{"formula": "monoclinic SrN3F", "sg": "P2_1/m", "xc": "DFT (PBEsol)", "isotropic aggregate VS [km s⁻¹]": 2.442, "elastic-constant Debye temperature TD [K]": 332.2}
{"formula": "BeCd3Se2Te2", "sg": "Fmm2", "xc": "MACE-MPA-0 (machine-learned potential)", "isotropic aggregate VS [km s⁻¹]": 1.762, "elastic-constant Debye temperature TD [K]": 190.9}
{"formula": "monoclinic Pb4O2SBr2", "sg": "C2/m", "xc": "DFT (PBEsol)", "isotropic aggregate VS [km s⁻¹]": 1.385, "elastic-constant Debye temperature TD [K]": 157.5}
{"formula": "orthorhombic NbRuIrCu", "sg": "Pmmm", "xc": "HSEsol", "isotropic aggregate VS [km s⁻¹]": 2.950, "elastic-constant Debye temperature TD [K]": 410.7}